Simulation summary

* Sc2WBiO8 (Cmmm), (010) surface, 3.4 Å film: MACE-MPA-0 (machine-learned potential) specific surface energy 0.91 J m⁻²
* Ti₄CP₂N(11-20) (P-3m1), film thickness 6.3 Å: PBEsol work function φ 4.07 eV
* Pt₂Zn₃Sn₂ (P6₃/mmc), Mg at the Sn position (MgSn), 1 out of 12: PBEsol ΔE_sub -0.22 eV
* Heusler HfNi₂Al(110), film thickness 10.6 Å: r²SCAN (remark: doubtful: it includes the strain energy of another functional's geometry) specific surface energy 1.92 J m⁻²
* Ga₂AlPAs₂(010) (Imm2), film thickness 7.9 Å: HSE06@PBE conduction band minimum below the vacuum level 3.83 eV
* V₆RuPd (Pm-3), neutral Ru vacancy (Vac_{Ru}), 32-atom host supercell: HSE06 mean density of states in a window of roughly ±0.4 eV centred on EF 0.718 states/eV per atom
* Sc₃RhCo₂(101) (P4/mmm), film thickness 11.8 Å: N12 (remark: doubtful: it includes the strain energy of another functional's geometry) specific surface energy 2.26 J m⁻²
* Y₆AlTe₂ (P-62m): PET-OMat-S (machine-learned potential) arithmetic mean of the Voigt and Reuss shear moduli 26.88 GPa, Hill-averaged Young's modulus 69.41 GPa, elastic tensor component C11 84.57 GPa, elastic tensor component C12 43.93 GPa, elastic tensor component C13 41.51 GPa, elastic tensor component C33 76.13 GPa